Computed values

* Cd3SSeTe (P63mc), (10-10) surface, 3.8 Å film: HSE06 surface energy σ 0.20 J m⁻²
* InAlPSb (P3m1), (11-20) surface, 4.2 Å film: LAK (remark: doubtful: it includes the strain energy of another functional's geometry) surface energy σ 0.50 J m⁻²
* NiAs-type PtSn, silver substitutional on tin (AgSn), 1 out of 16: SevenNet-l3i5 (machine-learned potential) substitution energy E_sub 1.22 eV
* Sn3Ge3STe5 (P1), neutral Sn vacancy (next to 6 Te), 24-atom cell, from the pure elements: HSE06 (remark: doubtful: it includes the strain energy of another functional's geometry) energy of formation 0.36 eV
* Mn10B4GaGe (I422): PET-OMat-S (machine-learned potential) B0 161 GPa
* cubic perovskite BaNbO3 (Pm-3m), Al substituting for Nb, 1 in 7: r²SCAN density of states N(E) averaged over approximately EF ± 0.4 eV 0.218 states/eV per atom
* Mg3Zn3S4Se2 (Cm, #8), neutral sulfur vacancy (VS) (site 2 of 4), 36-atom supercell: HSE06 calculated maximum gap around the Fermi energy 2.118 eV, calculated HOMO-LUMO energy gap ΔEHL 2.118 eV
* Y2IrPd3Ga4 (P-4m2, #115): HSE06 density of states N(E) averaged over approximately EF ± 0.4 eV 0.448 states/eV per atom
* HgZn3STe3 (P3m1, #156), neutral zinc-on-tellurium antisite (ZnTe) (next to 4 Zn), 32-atom cell, μi = μi(pure element): MS0 (remark: doubtful: it includes the strain energy of another functional's geometry) energy of formation 3.16 eV
* (110)-oriented La2ScAg surface (P4mm, #99), 5.0-Å-thick slab: WC density of states N(E) averaged over approximately EF ± 0.2 eV 1.345 states/eV per atom
* TlCuBiCl6 (C2, #5): PET-OMat-S (machine-learned potential) (remark: without LO-TO splitting) top zone-centre optical mode 254 1/cm
* (001)-oriented Zr2In surface (C2/m, #12), 13.8-Å-thick slab: HSE03 density of states N(E) averaged over approximately EF ± 0.2 eV 0.795 states/eV per atom
* (101)-oriented PdNi2Al3 surface (P4/mmm, #123), 8.3-Å-thick slab: MACE-MPA-0 (machine-learned potential) surface energy σ 1.90 J m⁻²
* Ti2Ta2Nb2C3 (C2/m), (001) surface, 21.7 Å film: r²SCAN (remark: doubtful: it includes the strain energy of another functional's geometry) surface energy σ 2.56 J m⁻²
* H3OBr (R3m, #160), 2D form, 2 layers thick: HSEsol calculated direct gap Eg,dir 5.905 eV
* MgMnIn4S8 (R3m, #160), phosphorus substitutional on sulfur (PS) (next to 3 In and 1 Mg), 1 out of 16: HSE06 (remark: not the ground state) calculated maximum gap around the Fermi energy 0.724 eV, calculated HOMO-LUMO energy gap ΔEHL 0.000 eV, net spin magnetization integrated over the cell 9 μ_B, largest local spin magnetic moment μ_spin 4.444 μ_B